DFT results

With DFT-r2SCAN, we obtain for Y2PtAl (P21/m) a n(Y 4d) per atom summed over filled states of 2.0, a centroid of the occupied Y 4d PDOS (E_F = 0) of -2.04 eV, a n(Pt 5d) per atom summed over filled states of 8.9, a centroid of the occupied Pt 5d PDOS (E_F = 0) of -3.57 eV, a n(Al 3p) per atom summed over filled states of 2.4 and a centroid of the occupied Al 3p PDOS (E_F = 0) of -1.94 eV.
Calculations on Cs3RbK4I8 (R-3m) with r2SCAN+rVV10 yield a n(Cs 5p) per atom summed over filled states of 6.0, an occupied Cs 5p band center relative to the valence band maximum of -6.89 eV, a n(Rb 4p) per atom summed over filled states of 6.0, an occupied Rb 4p band center relative to the valence band maximum of -9.58 eV, a n(K 3p) per atom summed over filled states of 6.0 and an occupied K 3p band center relative to the valence band maximum of -12.24 eV.
With DFT-r2SCAN, we obtain for Mg6CuZn (I4/mmm) a n(Cu 3d) per atom summed over filled states of 9.9, a centroid of the occupied Cu 3d PDOS (E_F = 0) of -3.28 eV, a n(Zn 3d) per atom summed over filled states of 10 and a centroid of the occupied Zn 3d PDOS (E_F = 0) of -7.78 eV.
Calculations on Au2BiSb (R-3m) with r2SCAN+rVV10 yield a n(Sb 5s) per atom summed over filled states of 1.8, a centroid of the occupied Sb 5s PDOS (E_F = 0) of -9.39 eV, a n(Sb 5p) per atom summed over filled states of 3.4 and a centroid of the occupied Sb 5p PDOS (E_F = 0) of -3.58 eV.